Calculated properties

An H atom (neighbours Zn at 1.57 Å (which has 2 O), Zn at 1.82 Å (4 O); nearest O at 2.77 and 2.91 Å) at an O vacancy holding one H (charge +1; as H on metal; the missing O was bonded to 1 Ga and 2 Zn; nearest metals Zn at 1.8 Å, Zn at 2.6 Å, Ga at 3.5 Å, Zn at 3.6 Å and Zn at 3.6 Å) in InGaZnO4 in the amorphous state was studied in DFT (r2SCAN) (remark: such values missed their lab check, which had only other elements; a learned potential made the glass; includes a lasting rearrangement of the glass), where its quadrupolar coupling C_Q(²H) equals 0.070 MHz and its electric field gradient asymmetry parameter equals 0.36.
Within LAK on r2SCAN geometries, an H atom (neighbours In at 1.79 Å (which has 5 O), In at 2.38 Å (5 O); nearest O at 2.79 and 2.96 Å) at an O vacancy holding two H (charge 0; as two H on metals; the missing O was bonded to 3 In and 1 Zn; nearest metals In at 2.0 Å, In at 2.5 Å, Zn at 2.5 Å, In at 2.7 Å and In at 2.8 Å) in amorphous 5:1:3 indium-gallium-zinc oxide (remark: such values missed their lab check, which had only other elements; a learned potential made the glass; includes a lasting rearrangement of the glass) is found to have a quadrupolar coupling C_Q(²H) of 0.057 MHz and an electric field gradient asymmetry parameter of 0.12.
An H atom (neighbours Ga at 1.53 Å (which has 3 O); nearest O at 2.53 and 2.70 Å) at an O vacancy holding one H (charge -1; as H on metal; the missing O was bonded to 3 Ga; nearest metals Ga at 1.6 Å, Ga at 1.8 Å, Ga at 2.1 Å, Ga at 3.4 Å and Ga at 3.6 Å) in amorphous 1:3:2 indium-gallium-zinc oxide was studied in HSE06 on r2SCAN geometries (remark: such values missed their lab check, which had only other elements; a learned potential made the glass; metals trap two of the electrons, and in HSE06 such forms are almost never as stable as charge +1), where its quadrupolar coupling C_Q(²H) equals 0.084 MHz and its electric field gradient asymmetry parameter equals 0.02.
An H atom (neighbours Ga at 1.58 Å (which has 4 O), Zn at 1.75 Å (3 O); nearest O at 2.60 and 2.77 Å) at an O vacancy holding one H (charge +1; as H on metal; the missing O was bonded to 1 Ga and 3 Zn; nearest metals Ga at 1.7 Å, Zn at 1.9 Å, Zn at 2.5 Å, Zn at 2.6 Å and Zn at 3.2 Å) in amorphous 1:1:4 indium-gallium-zinc oxide was studied in HSE06 on r2SCAN geometries (remark: such values missed their lab check, which had only other elements; a learned potential made the glass; includes a lasting rearrangement of the glass), where its quadrupolar coupling C_Q(²H) equals 0.098 MHz and its electric field gradient asymmetry parameter equals 0.15.
An H atom (of a hydroxyl; nearest O at 0.979 and 2.06 Å; its O has Zn at 2.03 Å (which has 4 O), Zn at 2.05 Å (5 O), In at 2.26 Å (5 O)) at interstitial H (charge +1; as a hydroxyl; nearest metals Zn at 2.3 Å, Zn at 2.4 Å, Zn at 2.4 Å, In at 2.5 Å and Ga at 3.0 Å) in amorphous 4:2:3 indium-gallium-zinc oxide was studied in HSE06 on r2SCAN geometries (remark: such values missed their lab check, which had only other elements; a learned potential made the glass), where its quadrupolar coupling C_Q(²H) equals 0.254 MHz and its electric field gradient asymmetry parameter equals 0.02.
Within LAK on r2SCAN geometries, an H atom (of a hydroxyl; nearest O at 1.001 and 1.59 Å; its O has Ga at 1.86 Å (which has 4 O), Zn at 1.93 Å (4 O)) at interstitial H (charge +1; as a hydroxyl; nearest metals Zn at 2.3 Å, Ga at 2.4 Å, Zn at 2.6 Å, Zn at 2.8 Å and Ga at 3.1 Å) in amorphous gallium zinc oxide with an atomic Ga:Zn ratio of 2:1 (remark: such values missed their lab check, which had only other elements; a learned potential made the glass) is found to have a quadrupolar coupling C_Q(²H) of 0.183 MHz and an electric field gradient asymmetry parameter of 0.13.
An H atom (neighbours In at 1.83 Å (which has 4 O), In at 1.98 Å (5 O); nearest O at 2.64 and 2.66 Å) at an O vacancy holding one H (charge +1; as H on metal; the missing O was bonded to 2 In and 1 Ga; nearest metals Ga at 1.9 Å, In at 2.0 Å, In at 2.1 Å, Ga at 3.4 Å and In at 3.6 Å) in amorphous indium gallium oxide with an atomic In:Ga ratio of 2:1 was studied in LAK on r2SCAN geometries (remark: such values missed their lab check, which had only other elements; a learned potential made the glass), where its quadrupolar coupling C_Q(²H) equals 0.075 MHz and its electric field gradient asymmetry parameter equals 0.12.
Within DFT (r2SCAN), an H atom (neighbours Ga at 1.58 Å (which has 3 O), In at 2.02 Å (5 O); nearest O at 2.51 and 2.64 Å) at an O vacancy holding one H (charge -1; as H on metal; the missing O was bonded to 3 In and 1 Ga; nearest metals In at 2.0 Å, Ga at 2.1 Å, In at 2.2 Å, In at 2.4 Å and Ga at 3.2 Å) in amorphous indium gallium oxide with an atomic In:Ga ratio of 1:1 (remark: such values missed their lab check, which had only other elements; a learned potential made the glass; it may ionize in a larger cell; metals trap two of the electrons, and in HSE06 such forms are almost never as stable as charge +1) is found to have a quadrupolar coupling C_Q(²H) of 0.093 MHz and an electric field gradient asymmetry parameter of 0.05.
Within LAK on r2SCAN geometries, an H atom (of a hydroxyl; nearest O at 0.999 and 1.68 Å; its O has In at 2.20 Å (which has 6 O), In at 2.23 Å (6 O), In at 2.27 Å (5 O)) at interstitial H (charge +1; as a hydroxyl; nearest metals In at 2.6 Å, In at 2.6 Å, In at 2.7 Å, Ga at 2.8 Å and Ga at 2.9 Å) in amorphous 3:1:2 indium-gallium-zinc oxide (remark: such values missed their lab check, which had only other elements; a learned potential made the glass) is found to have a quadrupolar coupling C_Q(²H) of 0.191 MHz and an electric field gradient asymmetry parameter of 0.07.
An H atom (neighbours In at 1.83 Å (which has 4 O), In at 2.06 Å (5 O), In at 2.10 Å (4 O); nearest O at 2.42 and 2.56 Å; H at 2.29 Å) at an O vacancy holding two H (charge 0; as two H on metals; the missing O was bonded to 3 In; nearest metals In at 2.0 Å, In at 2.1 Å, In at 2.3 Å, In at 2.8 Å and In at 3.3 Å) in amorphous In-Zn oxide (In:Zn = 5:1) was studied in LAK on r2SCAN geometries (remark: such values missed their lab check, which had only other elements; a learned potential made the glass; the sign means little, as η is near 1), where its quadrupolar coupling C_Q(²H) equals 0.047 MHz and its electric field gradient asymmetry parameter equals 0.96.
An H atom (neighbours In at 1.84 Å (which has 6 O), In at 1.97 Å (5 O), In at 2.18 Å (5 O); nearest O at 2.38 and 2.40 Å) at an O vacancy holding two H (charge 0; as two H on metals; the missing O was bonded to 4 In; nearest metals In at 2.0 Å, In at 2.2 Å, In at 2.3 Å, In at 2.6 Å and In at 3.7 Å) in In2O3 in the amorphous state was studied in DFT (r2SCAN) (remark: such values missed their lab check, which had only other elements; a learned potential made the glass), where its quadrupolar coupling C_Q(²H) equals 0.047 MHz and its electric field gradient asymmetry parameter equals 0.83.
An H atom (neighbours Ga at 1.55 Å (which has 3 O), Ga at 2.04 Å (4 O); nearest O at 2.40 and 2.53 Å) at interstitial H (charge -1; as H on metal; nearest metals Ga at 1.5 Å, Ga at 2.0 Å, Ga at 3.2 Å, Zn at 3.3 Å and Ga at 3.6 Å) in amorphous gallium zinc oxide with an atomic Ga:Zn ratio of 5:1 was studied in HSE06 on r2SCAN geometries (remark: such values missed their lab check, which had only other elements; a learned potential made the glass; usually not the lowest form at this charge; includes a lasting rearrangement of the glass), where its quadrupolar coupling C_Q(²H) equals 0.081 MHz and its electric field gradient asymmetry parameter equals 0.26.